First-principles data

Calculations on CuNi<sub>2</sub>CoN (#123) with DFT-r2SCAN yield an EFG V<sub>zz</sub> (N) of -0.73 ×10²¹ V/m², a N quadrupolar asymmetry parameter η<sub>Q</sub> of 0.00, a magnitude of C<sub>Q</sub>(N) of 0.363 MHz and a position of the highest-frequency peak in the nitrogen NQR spectrum of 0.272 MHz.
With DFT-r2SCAN, we obtain for Zr<sub>2</sub>Lu<sub>2</sub>O<sub>7</sub> (#12) an EFG V<sub>zz</sub> (Lu) of -16.7 ×10²¹ V/m², a Lu quadrupolar asymmetry parameter η<sub>Q</sub> of 0.34, a magnitude of C<sub>Q</sub>(Lu) of 1413 MHz, a position of the highest-frequency peak in the lutetium NQR spectrum of 299 MHz, an EFG V<sub>zz</sub> (Zr) of -5.19 ×10²¹ V/m² and a Zr quadrupolar asymmetry parameter η<sub>Q</sub> of 0.55.